{"compound": "low-density a-InGaZnO4 (ρ = 5.24 g/cm³)", "system": "O atom (neighbours Ga at 1.85 Å (which has 4 O), Ga at 1.93 Å (5 O), Zn at 2.12 Å (4 O), In at 2.25 Å (6 O); 3.6 Å from the defect) at an O vacancy (charge 0; the missing O was bonded to 2 In and 1 Ga; nearest metals In at 1.7 Å, In at 1.8 Å, Ga at 2.2 Å, Ga at 2.9 Å and In at 3.4 Å), broadened by 1 eV, energy scale aligned to the experimental peak of ZnO", "method": "r2SCAN with a full core hole", "remark": "such values missed their lab check; a learned potential made the glass", "O K-edge onset energy (σ = 0.25 Mb) [eV]": 532.26, "E_centroid (O K-edge XAS, 528–548 eV) [eV]": 538.78, "O K-edge XAS peak position (1st of 4 peaks) [eV]": 533.8, "O K-edge absorption peak energy (2nd of 4 peaks) [eV]": 537.9, "energy position of peak 3 of 4 in the O K-edge absorption spectrum [eV]": 540.6, "photon energy of the 4th of 4 absorption maxima at the oxygen K edge [eV]": 544.3}
{"compound": "amorphous In-Ga oxide (In:Ga = 1:1)", "system": "O atom (neighbours Ga at 1.91 Å (which has 5 O), In at 2.10 Å (5 O), In at 2.12 Å (6 O)), defect-free, quenched sample 8, 1 eV broadening, energy scale calibrated to ZnO's measured peak", "method": "LAK with a full core hole on r2SCAN geometries", "remark": "such values missed their lab check; a learned potential made the glass", "O K-edge onset energy (σ = 0.25 Mb) [eV]": 531.65, "E_centroid (O K-edge XAS, 528–548 eV) [eV]": 538.55, "O K-edge XAS peak position (1st of 3 peaks) [eV]": 534.0, "O K-edge absorption peak energy (2nd of 3 peaks) [eV]": 538.3, "energy position of peak 3 of 3 in the O K-edge absorption spectrum [eV]": 540.0}
{"compound": "amorphous indium gallium oxide with an atomic In:Ga ratio of 1:5", "system": "O atom (neighbours Ga at 1.81 Å (which has 4 O), Ga at 1.86 Å (4 O), Ga at 2.11 Å (5 O)), quenched, defect-free, sample ID 6, 1 eV broadening applied, energy calibrant: measured ZnO peak", "method": "r2SCAN with half a core hole", "remark": "such values missed their lab check; a learned potential made the glass", "O K-edge onset energy (σ = 0.25 Mb) [eV]": 532.68, "E_centroid (O K-edge XAS, 528–548 eV) [eV]": 539.50, "O K-edge XAS peak position (1st of 3 peaks) [eV]": 535.5, "O K-edge absorption peak energy (2nd of 3 peaks) [eV]": 539.9, "energy position of peak 3 of 3 in the O K-edge absorption spectrum [eV]": 545.1}
{"compound": "amorphous In-Ga-Zn-O (In:Ga:Zn = 3:1:2)", "system": "O atom (of a hydroxyl; neighbours Zn at 1.92 Å (which has 4 O), Zn at 2.03 Å (5 O), Zn at 2.15 Å (4 O); H at 0.973 Å; 0.97 Å from the defect) at interstitial H (charge +1; as a hydroxyl; nearest metals Zn at 2.4 Å, Zn at 2.5 Å, Zn at 2.7 Å, Zn at 2.8 Å and Ga at 3.1 Å), broadened by 1 eV, energy scale aligned to the experimental peak of ZnO", "method": "r2SCAN with a full core hole", "remark": "such values missed their lab check; a learned potential made the glass", "O K-edge onset energy (σ = 0.25 Mb) [eV]": 534.25, "E_centroid (O K-edge XAS, 528–548 eV) [eV]": 539.38, "O K-edge XAS peak position (1st of 2 peaks) [eV]": 537.0, "O K-edge absorption peak energy (2nd of 2 peaks) [eV]": 541.0}
{"compound": "amorphous In-Zn oxide (In:Zn = 5:1)", "system": "O atom (neighbours In at 2.07 Å (which has 5 O), In at 2.10 Å (6 O), In at 2.17 Å (6 O), In at 2.38 Å (6 O)), defect-free, quenched sample 4, 1 eV broadening, energy scale calibrated to ZnO's measured peak", "method": "r2SCAN with half a core hole", "remark": "such values missed their lab check; a learned potential made the glass", "O K-edge onset energy (σ = 0.25 Mb) [eV]": 531.48, "E_centroid (O K-edge XAS, 528–548 eV) [eV]": 538.57, "O K-edge XAS peak position (1st of 3 peaks) [eV]": 533.3, "O K-edge absorption peak energy (2nd of 3 peaks) [eV]": 535.7, "energy position of peak 3 of 3 in the O K-edge absorption spectrum [eV]": 539.2}
{"compound": "amorphous In-Ga-Zn-O (In:Ga:Zn = 5:1:3)", "system": "O atom (neighbours Ga at 1.97 Å (which has 5 O), Zn at 2.04 Å (4 O), In at 2.09 Å (5 O), In at 2.33 Å (7 O)), quenched, defect-free, sample ID 5, 1 eV broadening applied, energy calibrant: measured ZnO peak", "method": "r2SCAN with half a core hole", "remark": "such values missed their lab check; a learned potential made the glass", "O K-edge onset energy (σ = 0.25 Mb) [eV]": 531.49, "E_centroid (O K-edge XAS, 528–548 eV) [eV]": 538.96, "O K-edge XAS peak position (1st of 3 peaks) [eV]": 533.2, "O K-edge absorption peak energy (2nd of 3 peaks) [eV]": 535.8, "energy position of peak 3 of 3 in the O K-edge absorption spectrum [eV]": 541.2}
{"compound": "amorphous In-Ga-Zn-O (In:Ga:Zn = 2:1:3)", "system": "O atom (neighbours Ga at 1.77 Å (which has 4 O), Zn at 1.88 Å (4 O), Zn at 1.97 Å (4 O)), quenched, defect-free, sample ID 2, 1 eV broadening applied, energy calibrant: measured ZnO peak", "method": "LAK with a full core hole on r2SCAN geometries", "remark": "such values missed their lab check; a learned potential made the glass", "O K-edge onset energy (σ = 0.25 Mb) [eV]": 532.27, "E_centroid (O K-edge XAS, 528–548 eV) [eV]": 538.75, "O K-edge XAS peak position (1st of 2 peaks) [eV]": 534.9, "O K-edge absorption peak energy (2nd of 2 peaks) [eV]": 540.9}
{"compound": "amorphous In-Ga-Zn-O (In:Ga:Zn = 2:1:1)", "system": "O atom (of a hydroxyl; neighbours Zn at 2.00 Å (which has 4 O), In at 2.26 Å (5 O), In at 2.40 Å (5 O); H at 0.983 Å; 0.98 Å from the defect) at interstitial H (charge +1; as a hydroxyl; nearest metals Zn at 2.6 Å, In at 2.7 Å, In at 3.0 Å, In at 3.0 Å and In at 3.0 Å), broadened by 1 eV, energy scale aligned to the experimental peak of ZnO", "method": "r2SCAN with a full core hole", "remark": "such values missed their lab check; a learned potential made the glass; includes a lasting rearrangement of the glass", "O K-edge onset energy (σ = 0.25 Mb) [eV]": 533.16, "E_centroid (O K-edge XAS, 528–548 eV) [eV]": 539.33, "O K-edge absorption peak energy (single peak) [eV]": 537.0}
{"compound": "amorphous indium gallium oxide with an atomic In:Ga ratio of 3:1", "system": "O atom (neighbours Ga at 1.94 Å (which has 5 O), In at 2.05 Å (6 O), In at 2.09 Å (6 O)), quenched, defect-free, sample ID 7, 1 eV broadening applied, energy calibrant: measured ZnO peak", "method": "r2SCAN with half a core hole", "remark": "such values missed their lab check; a learned potential made the glass", "O K-edge onset energy (σ = 0.25 Mb) [eV]": 531.49, "E_centroid (O K-edge XAS, 528–548 eV) [eV]": 538.79, "O K-edge XAS peak position (1st of 3 peaks) [eV]": 534.0, "O K-edge absorption peak energy (2nd of 3 peaks) [eV]": 537.5, "energy position of peak 3 of 3 in the O K-edge absorption spectrum [eV]": 540.9}
{"compound": "amorphous Ga-Zn oxide (Ga:Zn = 5:1)", "system": "O atom (of a hydroxyl; neighbours Ga at 1.82 Å (which has 4 O), Ga at 1.97 Å (6 O); H at 0.979 Å; 0.98 Å from the defect) at interstitial H (charge +1; as a hydroxyl; nearest metals Ga at 2.3 Å, Ga at 2.4 Å, Ga at 2.5 Å, Ga at 2.5 Å and Ga at 3.1 Å), 1 eV broadening, energy scale calibrated to ZnO's measured peak", "method": "LAK with a full core hole on r2SCAN geometries", "remark": "such values missed their lab check; a learned potential made the glass", "O K-edge onset energy (σ = 0.25 Mb) [eV]": 534.17, "E_centroid (O K-edge XAS, 528–548 eV) [eV]": 540.14, "O K-edge XAS peak position (1st of 2 peaks) [eV]": 537.5, "O K-edge absorption peak energy (2nd of 2 peaks) [eV]": 543.3}
{"compound": "amorphous indium zinc oxide with an atomic In:Zn ratio of 1:5", "system": "O atom (neighbours Zn at 1.96 Å (which has 4 O), Zn at 2.00 Å (5 O), In at 2.16 Å (6 O), In at 2.18 Å (6 O)), quenched, defect-free, sample ID 1, 1 eV broadening applied, energy calibrant: measured ZnO peak", "method": "LAK with a full core hole on r2SCAN geometries", "remark": "such values missed their lab check; a learned potential made the glass", "O K-edge onset energy (σ = 0.25 Mb) [eV]": 531.67, "E_centroid (O K-edge XAS, 528–548 eV) [eV]": 538.67, "O K-edge XAS peak position (1st of 2 peaks) [eV]": 533.9, "O K-edge absorption peak energy (2nd of 2 peaks) [eV]": 539.0}
{"compound": "amorphous In-Ga-Zn oxide (In:Ga:Zn = 2:1:2)", "system": "O atom (neighbours Ga at 1.86 Å (which has 4 O), In at 2.09 Å (4 O), In at 2.10 Å (6 O)), defect-free, quenched sample 7, 1 eV broadening, energy scale calibrated to ZnO's measured peak", "method": "r2SCAN with a full core hole", "remark": "such values missed their lab check; a learned potential made the glass", "O K-edge onset energy (σ = 0.25 Mb) [eV]": 532.01, "E_centroid (O K-edge XAS, 528–548 eV) [eV]": 538.24, "O K-edge XAS peak position (1st of 4 peaks) [eV]": 533.5, "O K-edge absorption peak energy (2nd of 4 peaks) [eV]": 535.6, "energy position of peak 3 of 4 in the O K-edge absorption spectrum [eV]": 537.8, "photon energy of the 4th of 4 absorption maxima at the oxygen K edge [eV]": 539.9}